Within BEEF-vdW + harmonic transition-state theory on rescaled rev-vdW-DF2 geometries and vibrations, outdiffusion of atomic oxygen at the aluminum/iridium-terminated IrAl(110) surface (surface coverage of 9.8 O atoms per nm², 5 per supercell, most weakly adsorbed atom going from its most favorable site no deeper than 2.15 Å to its most favorable surface site, the rest left on the surface) (remark: not checked against measurements; the saddle leads to a state with another adatom moved) is found to have a decadic logarithm of the 200 °C rate coefficient in s⁻¹ of 10.6, a decadic logarithm of the 300 °C rate coefficient in s⁻¹ of 11.0 and a decadic logarithm of the 400 °C rate coefficient in s⁻¹ of 11.3.